Simulation summary

rVV10+SOC gives a 2D sheet of Li2UBr6 (P-31c) (N = 2 layers) (remark: not the ground state) an electron affinity of 5.35 eV.
GGA-PBEsol gives TiV3ZnAlC2 (Cm) a formation energy of -0.55 eV per atom.
HSE06 hybrid DFT predicts that a (11-20)-oriented slab of NbInS2 (film thickness ~8 Å) has a calculated band gap of 0.00 eV.
MS1 predicts that a substitutional Sr impurity at the Cs site (SrCs) in CsKPdH4 (I-4m2) (1 out of 4) (remark: doubtful: it includes the strain energy of another functional's geometry) has a substitution energy of -0.50 eV.